{"formula": "Ti(cyclo[CCHCHCHCH]) adsorbed on Si-terminated C49-TiSi2(021) (axes a < c < b)", "xc": "rev-vdW-DF2", "net charge of the adsorbed species by Bader analysis [e]": -0.15, "adsorption-induced work function change at a coverage of one adsorbate per 1.36 nm² [eV]": -0.58, "upper end of the adsorbate's harmonic vibrational spectrum [1/cm]": 3147}
{"formula": "titanium", "sg": "P63/mmc, #194", "case": "under (0001)[1-100] shear, all other stress components relaxed", "xc": "PBEsol", "remark": "the same calculation in r2SCAN missed its lab check; in r2SCAN the structure is unstable, or nearly so, even before it's strained; sensitive to the electronic smearing; earlier instabilities weren't tested", "τ_ideal (true shear stress, first peak) [GPa]": 5.23}
{"formula": "β-Si3N4", "sg": "P63/m", "case": "Pt on Si's site, charge -3, spin 1/2, about C1 symmetry, nucleus: N with 2 Si at 1.64 to 1.67 Å and 1 Pt at 2.00 Å, 2.0 Å from the atom with the most spin", "xc": "HSE06", "¹⁴N isotropic hyperfine coupling constant [MHz]": 2.78, "axial part b of the ¹⁴N hyperfine interaction (A∥ = a_iso + 2b) [MHz]": 1.71, "¹⁴N NQCC [MHz]": -1.89, "asymmetry parameter η": 0.39, "spin-up minus spin-down electron count in the atom's Voronoi cell [electrons]": 0.033, "l = 0 projected spin population in the atom's PAW sphere [electrons]": 0.001}
{"formula": "bcc Mo(110) / Y-terminated CrB-type YSi(010) junction", "case": "bottom layer named first, 14:6 surface-cell coincidence, residual strain ≤ 1.2%, close-packed rows at 6° to those of the preceding crystal", "xc": "LAK + Landauer transport", "remark": "the same calculation in r2SCAN missed its lab check on sharp joins of pure metals; an idealized interface", "resistance-area product [fΩ m²]": 3.82, "mean electron reflection probability for incidence from the lower Mo [%]": 85.1, "R̄ (incident from the upper YSi) [%]": 40.9, "conductance per area from the Landauer formula [×10¹⁵ S/m²]": 0.1649}